Simulation summary

HISS predicts that a regular Si atom (as a self-trapping site) near the interface of nitrided SiO2 on Si(001) (1.3 Å into the amorphous SiO2 from interface 1, at a site bonded to 2 N + 2 O, Fermi level at the VBM of Si) (remark: one site in one model; not checked against measurements) has a formation energy from the neutral site as built (charge 0) of 0.00 eV. DD-PBE0 on HSE06 geometries predicts that the Be_Si–Ga_Si complex in 4H-SiC (#186) (4H polytype, charge 0, spin 1/2, on the hexagonal site of Si and the hexagonal site of Si, about C1 symmetry, nucleus: C with 4 Si at 1.87 to 1.91 Å, 3.06 Å from the atom with the most spin) (remark: not fully relaxed; probably depends on the cell's size) has an isotropic ¹³C hyperfine coupling a of 6.29 MHz, an axial ¹³C hyperfine coupling b (A∥ = a + 2b) of 6.08 MHz and a net spin on the atom (in its Voronoi cell) of 0.055 electrons. DFT (PBEsol) gives the band of the bend of CH bonded to two C and Hf (mixed with the C-C stretch of CH bonded to two C and Hf; the 3rd highest in wavenumber of 6 such; 2 modes per cell) at the reacting site before the step O-H* + (O)2Hf(C5H5)(NMe2)* → (O)3Hf(C5H5)* + HNMe2 (earlier: HfCp(NMe2)3 binds at O-H and loses NMe2 as HNMe2, then the grafted group loses NMe2 as HNMe2 to another O-H) on amorphous SiO2 with 4.1 OH/nm² (computational cell 1.5 nm² in area) (remark: not checked against measurements; one small patch, and a learned potential made the glass; rough, from few k-points) an infrared intensity (per cell, summed over both in-plane directions) of 0.8 km/mol. harmonic transition-state theory on r2SCAN+rVV10//rev-vdW-DF2 gives the reaction (CH3)3CNH2* → CH3C(CH2)(CH3)NH2* + H* on Rh(111) precovered with 7.9 CO per nm² (1.01 nm² cell) (remark: the same calculation in rev-vdW-DF2 missed its lab check on clean surfaces' barriers; any barrier to entering the layer is left out; the slab's lower magnetic state isn't used; may be too fast, as any rise to the separated fragments isn't counted) a log10 of the reaction probability per collision from the gas (300 °C, if the layer doesn't block it) of 0.0. r2SCAN with HSE06 band edges predicts that the Ge_Al defect in rhombohedral LaAlO3 (chemical potentials referenced to the elemental phases) (remark: not checked against measurements) has a formation energy with Fermi level in mid gap of 3.99 eV and a most stable charge with Fermi level in mid gap of 1 e. HSE06 on r2SCAN geometries gives an O atom (bonded to 3 In and 1 Ga; 3.75 Å from the defect) at interstitial H (charge -1; as a hydroxyl; nearest metals In at 2.3 Å, In at 2.4 Å, In at 2.7 Å, In at 2.9 Å and In at 2.9 Å) in indium gallium oxide (amorphous, 3 In per 1 Ga) (remark: such values missed their lab check; a learned potential made the glass; metals trap two of the electrons, and in HSE06 such forms are almost never as stable as charge +1) a quadrupole coupling C_Q of ¹⁷O of 2.88 MHz. RPBE on rescaled r2SCAN geometries gives (001) cleavage through a layer of substitutional P on Si sites in MoSi2 (#139) (C11b structure, P sheet of 2.44 nm⁻² or 1 per 4 primitive surface cells, uncharged cell, fracture plane between atomic layers spaced 1.33 Å, Si outermost on each face) (remark: not checked against measurements) a change in the rigid work of separation per P atom (from the pure crystal's) of -1.02 eV, a peak traction (in rigid separation, estimated at r2SCAN's peak opening) of 30.8 GPa and a relative change in the peak traction (from the pure crystal's, estimated at r2SCAN's peak opening) of -4.2 %. r2SCAN+rVV10 gives the reaction O-H* + AlMe3 → O-AlMe2* + CH4 (first ligand exchange) on hydroxylated bixbyite Y2O3(111) (3.1 bridging OH nm⁻²) (slab model with a 1.94 nm² lateral cell) (remark: this method missed its lab check on barriers; a lower path may exist) an activation barrier (from the adsorbed state) of 1.41 eV, a transition-state energy (relative to the separated reactants) of -1.38 eV and a reverse barrier (from the adsorbed products) of 0.86 eV. hybrid DFT (HSE06) gives the Cd_Ga–Zn_Ga complex in zinc-blende GaP (charge -1, spin 1/2, about Cs symmetry, nucleus: P with 3 Ga at 2.33 to 2.35 Å and 1 Cd at 2.51 Å, 4.07 Å from the atom with the most spin) (remark: the isotropic part lacks core polarization) an isotropic ³¹P hyperfine coupling a of 43.3 MHz and an axial ³¹P hyperfine coupling b (A∥ = a + 2b) of 34.6 MHz. DFT (r2SCAN) predicts that the Ti_Ru-H_i pair in Ru (#194) (supercell, N_sites = 96) (remark: not checked against measurements; only an order of magnitude, with no vibrational entropy) has a log10 of the equilibrium pairing constant (the pairs' concentration over the product of the lone atoms', all per host atom, in dilute solution at 100 °C) of 3.1 and a log10 of the equilibrium pairing constant (the pairs' concentration over the product of the lone atoms', all per host atom, in dilute solution at 400 °C) of 2.1. G0W0@ωB97X-D3(BJ)//ωB97X-D3(BJ) predicts that gaseous SbCl2I (name: dichloroiodoantimony) (remark: not checked against measurements) has a binding energy of occupied level 2 (counted from the highest, with levels of like energy grouped) of 10.2 eV, a binding energy of occupied level 3 (counted from the highest, with levels of like energy grouped) of 10.4 eV, a binding energy of occupied level 4 (counted from the highest, with levels of like energy grouped) of 11.7 eV, a binding energy of occupied level 5 (counted from the highest, with levels of like energy grouped) of 12.0 eV, a binding energy of occupied level 6 (counted from the highest, with levels of like energy grouped) of 13.0 eV and a binding energy of occupied level 7 (counted from the highest, with levels of like energy grouped) of 13.4 eV. DD-RSH-CAM gives Co on Al's site in α-Al2O3 (R-3c) (remark: a further charge may be stable; this method missed its lab check) a highest stable charge of 2 e.